## Y5PtAu4(110) surface [P4/mmm], 7.5-Å-thick slab
vdW-DF3-opt2 results
workfunction: 3.56 eV

## ordered Mn2Ga0.5Al0.5(100) surface [Cmmm], 5.8-Å-thick slab
DFT-HSE06 results
workfunction: 4.27 eV